Calculated properties

- rhombohedral Sc5SbTe4 (R-3m, rhombohedral): r²SCAN+rVV10 E_form -1.32 eV per atom
- tetragonal AlTa (P4/mmm, tetragonal), (101)-oriented surface: DFT (r2SCAN) specific surface energy 2.02 J/m^2